First-principles data

- CdTe, Na substituting for Cd neighboring a Cd monovacancy, charge -1, atom: Na with 6 Te at 3.08 to 3.84 Å and 2 Cd at 3.42 Å, part of the defect: HSE06 ΔSCF on r2SCAN geometries (remark: such values missed their lab check, which had only other elements) core-level Na 1s binding-energy shift (relative to Na on Cd's site at charge -1) 0.95 eV
- W(110) (clean surface), Ti atom (in Br2Ti; bonded to 2 Br, and to 4 W of the surface) of reacted TiBr4 (split into Br2Ti (on W) and 2 × Br (on W)), 0.88 nm⁻² coverage: PBEsol ΔSCF on r2SCAN+rVV10 geometries (remark: not checked against measurements; other products may be lower; less sure for a transition metal in a compound) core-level Ti 2p3/2 binding-energy shift (relative to Ti bonded to 4 Br in gaseous TiBr4, after adding the adsorbate-free surface's work function) -4.69 eV
- amorphous In-Ga-Zn oxide (In:Ga:Zn = 2:3:1), In atom (bonded to 6 O at 2.08 to 2.28 Å), defect-free, quenched sample 4: LAK on r2SCAN geometries (remark: such values missed their lab check, which had only other elements; a learned potential made the glass) quadrupole coupling C_Q of ¹¹⁵In 211 MHz
- monoclinic HfO2 [P21/c], Au on Hf's site, charge -3, Au relaxed off the site, like an interstitial beside a vacancy, no free-carrier scattering, 1e20 defects/cm³: PBEsol (partly with r2SCAN force constants) + T-matrix and Boltzmann transport (remark: the same calculation in r2SCAN missed its lab check on dopants that give free carriers; the host's anharmonic force constants fit less well than usual) mean phonon-defect scattering rate from the mass change alone (1.5 THz) 0.016 ns⁻¹, mean phonon-defect scattering rate from the mass change alone (2 THz) 0.064 ns⁻¹, mean phonon-defect scattering rate from the mass change alone (3 THz) 0.58 ns⁻¹, mean phonon-defect scattering rate from the mass change alone (4 THz) 1.4 ns⁻¹, mean phonon-defect scattering rate from the mass change alone (6 THz) 1.7 ns⁻¹, mean phonon-defect scattering rate from the mass change alone (8 THz) 0.27 ns⁻¹
- Pd_4 on low-temperature (α) cristobalite SiO₂(101), 4.9 F·nm⁻², lowest-energy structure found, unreacted with the surface: r2SCAN+rVV10 (remark: this method missed its lab check; an atom lies within the surface) binding energy per atom against isolated adatoms (positive if bound) 1.18 eV, energy to detach one atom as an isolated adatom 2.49 eV
- reaction Ru(acac)2(CO)₂* → Ru(acac)2(CO)* + CO* on Ru(0001) precovered with 7.5 O per nm², 1.59 nm² cell, acac: acetylacetonate: harmonic transition-state theory on optB88-vdW//rev-vdW-DF2 (remark: the same calculation in rev-vdW-DF2 missed its lab check on clean surfaces' barriers; any barrier to entering the layer is left out; may be too fast, as any rise to the separated fragments isn't counted) log10 of the reaction probability per collision from the gas (300 °C, if the layer doesn't block it) 0.0
- a-Ga-Zn-O (cation ratio Ga:Zn = 2:1), O atom (bonded to 3 Ga; to 2 Ga and 1 Zn without the defect; 1.69 Å from the defect) at an O vacancy (charge +2; the missing O was bonded to 2 Ga and 1 Zn; nearest metals Ga at 1.9 Å, Ga at 2.0 Å, Zn at 2.0 Å, Zn at 3.2 Å and Ga at 3.3 Å): DFT (r2SCAN) (remark: not checked against measurements; a learned potential made the glass; includes a lasting rearrangement of the glass; without the cell's charged background, about 0.2 eV higher per unit of positive charge; with the core hole its sign may differ) initial-state O 1s binding-energy shift (relative to its element's mean in the defect-free film) 0.12 eV, initial-state O 1s binding-energy shift (relative to the same atom without the defect) 0.39 eV
- TiN(111) with one monolayer of O continuing the lattice at the next N sites, every third O carrying H, band of the symmetric C-H stretch of CH3 bonded to Si (3 modes per cell) at the reacting site after the step O-H* + SiMe3(NMe2) → O-SiMe3* + HNMe2, simulation cell of 0.9 nm²: rev-vdW-DF2 (remark: not checked against measurements; an idealized termination; the product may have lower forms) infrared intensity (per cell, field normal to the surface) 25 km/mol
- Al(111) (clean surface), N atom (in C2H6N; bonded to 2 C, and to Al of the surface) of reacted Sn(NMe2)4 (split into C6H18N3Sn (on Al) and C2H6N (on Al)), 0.91 nm⁻² coverage: r2SCAN+rVV10 (remark: other products may be lower) bond length N-C 1.45 Å, bond length N-Al (to the surface) 1.84 Å, height above the adsorbate-free surface's top heavy atom 2.5 Å
- O vacancy near the interface of HfO2/SiO2 on Si(001) (model 2), in amorphous HfO₂, 2.0 Å away from interface 3, which is the second interface between SiO₂ and HfO₂, with 3 bonds to Hf: hybrid DFT (HSE06) (remark: one site in one model; shallow levels aren't counted; the defect moves or rebonds away from this site; a lower structure may be missing) stable charge across the gap of Si 2 e
- amorphous 1:4:1 indium-gallium-zinc oxide, O atom (bonded to 1 In and 3 Ga at 1.89 to 2.21 Å), defect-free, melt-quenched sample 8: r2SCAN with semicore states (remark: such values missed their lab check; a learned potential made the glass) quadrupole coupling C_Q of ¹⁷O -2.12 MHz
- pristine ZrN(100), ordered monolayer of the thiol C10H5F17S (R-SH → RS* + ½ H2, R = 1H,1H,2H,2H-perfluorodecyl), grafting density 2.73 molecules/nm², 2 per simulation cell: rev-vdW-DF2 (remark: this kind of calculation missed its lab check; such changes were mostly too negative) change in work function on coating 1.00 eV
- capacitor at V = 0 (film: wurtzite Al₀.₇₅Y₀.₂₅N (0001), both electrodes: HfN (111) with N termination), film thickness 8 cation layers, ordered zigzag chains of the minor cation, B1-HfN constrained to the film's in-plane lattice, abrupt junctions, one domain, polarization towards the junction considered: r2SCAN+rVV10 (remark: not checked against measurements; an electrode reconstructed) areal density of contacts from the film's Al to the electrode's N 8.1 per nm², shortest length of contacts from the film's Al to the electrode's N 1.92 Å, mean length of contacts from the film's Al to the electrode's N 1.94 Å, areal density of contacts from the film's Y to the electrode's N 2.7 per nm², shortest length of contacts from the film's Y to the electrode's N 2.25 Å, mean length of contacts from the film's Y to the electrode's N 2.25 Å
- bare Co(0001), surface Co atom (bonded to 9 Co, and to Al of the adsorbate; level with the adsorbate-free surface's top heavy atom; one of 3 alike) beside the adsorbed product of the step AlMe* → Al* + Me* (earlier: AlMe3 monomer dissociates at its bond to Me, then the fragment gives Me to the face), coverage 1.19 per nm²: r2SCAN ΔSCF on r2SCAN+rVV10 geometries (remark: its lab check passed, but had no case like this; its calibration, in a metal, may not carry over; the product may have lower forms; about the mean of a spin-split line) core-level Co 2p3/2 binding energy (from the Fermi level, calibrated to one measured line) 778.39 eV
- SiH₂I adsorbed at 5.7 Cl nm⁻² precoverage on the Ni-terminated δ-Ni₂Si(100) surface (axes b<a<c), A = 1.05 nm²: rev-vdW-DF2 (remark: this method missed its lab check on clean surfaces) formation energy (against SiH4(g), HI(g) and H2(g)) -2.46 eV
- a-In-Zn-O (cation ratio In:Zn = 1:5), O atom (bonded to 2 In and 2 Zn; 3.00 Å from the defect) at interstitial H (charge -1; as a hydroxyl; nearest metals Zn at 2.4 Å, Zn at 2.4 Å, Zn at 2.6 Å, Zn at 2.8 Å and In at 2.9 Å): DFT (r2SCAN) (remark: such values missed their lab check; a learned potential made the glass; it may ionize in a larger cell; metals trap two of the electrons, and in HSE06 such forms are almost never as stable as charge +1) quadrupole coupling C_Q of ¹⁷O 2.97 MHz, field-gradient asymmetry η 0.05